First-principles data

Within PBE+D3(BJ), Ga4NPAs2 (Pmm2) is found to have a density of states within about 0.2 eV of the Fermi energy of 0.193 states/eV per atom.

Within vdW-DF-C09, PbSiCSn (R3m) (remark: doubtful: it includes the strain energy of another functional's geometry) is found to have a formation energy of 0.19 eV atom⁻¹.

Within PBE, cubic V3Co2Si (vanadium cobalt silicide) (Fd-3m) is found to have a formation energy of -0.33 eV atom⁻¹.

Within PBE, Cd4S3Se (Cm) (-4.5% biaxial strain in the (001) plane) is found to have an average in-plane stress (σxx + σyy)/2 (tensile > 0) of -3.219 GPa.

FeNiB2 (Amm2) (+1% uniaxial strain along [010]) was studied in PBEsol, where its density of states within about 0.2 eV of the Fermi energy equals 0.450 states/eV per atom, its mean magnitude of the group velocity on the Fermi surface equals 3.041 10⁵ m/s, its degree of spin polarisation around EF equals 5.63 %, its highest spin magnetic moment among all atomic sites equals 0.939 μ_B, its strain-induced change in total energy equals 0.582 meV atom⁻¹ and its uniaxial stress (+ tensile, − compressive) equals 2.414 GPa.

rhombohedral GeSi4 (R3m) was studied in PBEsol, where its unit-cell edge length a equals 3.873 angstrom, its unit-cell edge length c equals 47.40 angstrom, its ρ_calc equals 2.993 g/cc, its mean nearest-neighbour distance equals 2.360 angstrom, its minimum first-shell coordination distance d_min of Ge equals 2.381 angstrom and its longest Ge–neighbour distance in the first coordination sphere equals 2.401 angstrom.

Within GW (G0W0 from PBE), rhombohedral strontium zirconium trioxide (R3m) is found to have a computed lowest direct bandgap of 5.439 eV.

hexagonal Ti9Nb intermetallic (P-6m2) (at 10 GPa) was studied in r2SCAN, where its average volume per atom equals 16.2 Å³/atom.

Within rev-vdW-DF2, tetragonal Zn2STe (P-4m2) (-0.75% biaxial strain in the (110) plane) is found to have a me* of 0.10 mₑ.

Within PET-OMAD-S (machine-learned potential), LiMg2Pt (Fm-3m) (+1% biaxial strain in the (111) plane) is found to have a strain-induced change in total energy of 1.577 meV atom⁻¹ and an average in-plane stress (σxx + σyy)/2 (tensile > 0) of 1.556 GPa.

Within PBE, orthorhombic TmNiGe (thulium nickel germanide) (Pnma) is found to have a unit-cell edge length a of 6.811 angstrom, a b lattice parameter of 4.199 angstrom and a unit-cell edge length c of 7.219 angstrom.

Within GLLB-SC, burnt lime is found to have a directional harmonic mean hole mass ⟨1/mh*⟩⁻¹ of 1.136 mₑ.